Calculated properties

HSE06 on r2SCAN geometries gives a Zn atom (bonded to 5 O at 1.98 to 2.43 Å) in In-Ga-Zn oxide (amorphous, 5:1:6 metal atomic ratio) (sample 4, generated by quenching, no defect introduced) (remark: such values missed their lab check; a learned potential made the glass) a ⁶⁷Zn quadrupole coupling C_Q (eQV_zz/h) of 24.5 MHz.

RPBE//rev-vdW-DF2 predicts that Ti(CH3CH(CH3)O)4 adsorbed on Al-terminated γ-TiAl(110) (remark: the same calculation in rev-vdW-DF2 missed its lab check) has an E_ad (negative = bound) of -0.54 eV and a formation energy relative to Ti(s), CH₄(g), H₂O(g) and H₂(g) of 6.23 eV.

r2SCAN gives cleavage fracture on (100) planes in scandium trialuminide (Al₃Sc) in Pm3̄m, No. 221 (L12 structure, cut between atomic planes 2.04 Å apart, with Al and Sc outermost on one side and Al on the other) a rigid decohesion energy at an opening of 0.15 Å of 0.077 J m⁻², a rigid decohesion energy at an opening of 0.3 Å of 0.275 J m⁻², a rigid decohesion energy at an opening of 0.45 Å of 0.548 J m⁻², a rigid decohesion energy at an opening of 0.6 Å of 0.861 J m⁻², a rigid decohesion energy at an opening of 0.67 Å of 1.012 J m⁻² and a rigid decohesion energy at an opening of 0.8 Å of 1.291 J m⁻².

HSE06 predicts that Al_Si–As_Si in alpha-quartz silica in P3₂21, No. 154 (charge -1, spin 1/2, about C1 symmetry, nucleus: O with 1 Si at 1.61 Å and 1 As at 1.85 Å, 1.85 Å from the atom with the most spin) (remark: this charge is never the stable one) has a ¹⁷O hyperfine coupling (A_xx + A_yy + A_zz)/3 of -138 MHz, a uniaxial hyperfine constant b of the oxygen-17 nucleus (A∥ = a + 2b) of -36.8 MHz, a ¹⁷O quadrupole coupling constant of -5.61 MHz, a η of 0.77, a local spin population from Voronoi analysis of 0.217 electrons and a l = 0 projected spin population in the atom's PAW sphere of 0.017 electrons.

DD-PBE0 on r2SCAN geometries gives interstitial Na in amorphous TeO₂ (charge state +1, E_F at midgap, averaged over the lowest-energy site of each cell) (remark: not checked against measurements; a learned potential made the glass) a solution energy referenced to the isolated Na atom of -3.32 eV.

ωB97M-V//ωB97X-D3(BJ) predicts that the gas-phase dissociation Ge(CH2Ph)Cl3⁺ → Ge(CH2Ph)Cl2⁺ + Cl (remark: not checked against measurements) has a dissociation energy (T = 0 K) of 2.58 eV.

PBE0-D3(BJ)//ωB97X-D3(BJ) predicts that the gas-phase dissociation Hf(tBu)(OMe)3 → Hf(tBu)(OMe)2 + OCH3 (remark: not checked against measurements) has a D_0 of 5.14 eV.

HSE06 gives Bi_Zn in zinc orthostannate (Zn₂SnO₄) in P4₁22, No. 91 (4c Wyckoff site, 4 O neighbors at an average of 1.99 Å, chemical potentials referenced to the elemental phases (Δμ_i = 0)) (remark: not checked against measurements) a ΔH_f (E_F = E_VBM + E_g/2) of 1.41 eV, a stable charge state q at midgap E_F of 1 e, a formation energy in the +2 charge state with the Fermi level at the valence band maximum of -1.01 eV and a formation energy in the +1 charge state with the Fermi level at the valence band maximum of -0.26 eV.

PBEsol ΔSCF on r2SCAN+rVV10 geometries predicts that a Si atom (in C5H15N2Si; bonded to 2 N and C, and to 2 W of the surface) of reacted SiMe2(NMe2)2 (split into C5H15N2Si (on W) and CH3 (on W)) on clean (110) surface of tungsten (surface coverage 0.88 nm⁻²) (remark: its lab check passed, but had no case like this; other products may be lower) has an E_B(Si 2p3/2) (E_F = 0, calibrated to one experimental line) of 100.24 eV.

PBEsol on HSE06 geometries predicts that interstitial Os in diamond cubic Si in Fd-3m (charge +1, spin 1/2, about D2d symmetry, nucleus: Os with 10 Si at 2.45 to 2.75 Å, part of the defect and with the most spin) (remark: transition-metal guests' couplings missed their lab check; sensitive to the k-mesh; the orbital term is left out, and may be large; the isotropic part lacks core polarization) has an axial part b of the ¹⁸⁹Os hyperfine interaction (A∥ = a_iso + 2b) of 20.5 MHz.

ωB97M-V//ωB97X-D3(BJ) gives Si(SiH₃)Cl₃⁻(g) → SiCl₃⁻(g) + SiH₃(g) (remark: not checked against measurements) a dissociation energy (T = 0 K) of 0.90 eV.

LC-ωPBE-D3(BJ)/SMD//B3LYP-D4 with no outer waters gives the aqueous conversion of [Fe(OH)3(H2O)3] (distorted octahedral, sextet) to [Fe(OH)3(H2O)] (tetrahedral, sextet) (balanced with H2O(l)) (remark: not checked against measurements) a standard free energy change ΔG° at 25 °C of -29.6 kJ/mol.

HSE06 predicts that O_C in cubic diamond (carbon) (charge +1, spin 1/2, about C3v symmetry, nucleus: C with 4 C at 1.48 to 1.54 Å, 1.48 Å from the atom with the most spin, mean of 3 alike) has an isotropic HFCC for ¹³C of -27.9 MHz, a dipolar part of the ¹³C hyperfine interaction, (A∥ − A_iso)/2 of 1.16 MHz, a local spin population from Voronoi analysis of -0.003 electrons, a l = 0 projected spin population in the atom's PAW sphere of -0.004 electrons and a site-projected net spin of p character (PAW sphere) of -0.017 electrons.

harmonic transition-state theory on r2SCAN+rVV10//rev-vdW-DF2 gives the reaction CCCCC* → CCCC* + C* on Co/Si-terminated CoSi(100) (remark: the same calculation in rev-vdW-DF2 missed its lab check on barriers; the surface itself rearranges; the saddle has no imaginary mode on a rigid slab; the barrier may be too low, as DFT didn't follow the whole path; the slab's lower magnetic state isn't used) a common logarithm of the rate constant of the back reaction in s⁻¹ per site, at 300 °C and unit coverages of 8.2.

PBEsol predicts that vacancy-assisted diffusion of substitutional Al on B sites in zincblende boron nitride (path: the lowest for long-range travel, charge -3) (remark: not checked against measurements) has a migration barrier of 3.10 eV.

DD-PBE0 on HSE06 geometries gives interstitial N in monoclinic ZrO2 in P21/c (charge 0, spin 1/2, about C1 symmetry, nucleus: O with 3 Zr at 2.05 to 2.17 Å, 2.52 Å from the atom with the most spin) (remark: this charge is never the stable one) a ¹⁷O hyperfine coupling (A_xx + A_yy + A_zz)/3 of -13.5 MHz, a uniaxial hyperfine constant b of the oxygen-17 nucleus (A∥ = a + 2b) of -8.32 MHz, a ¹⁷O quadrupole coupling constant of -0.78 MHz and a local spin population from Voronoi analysis of 0.048 electrons.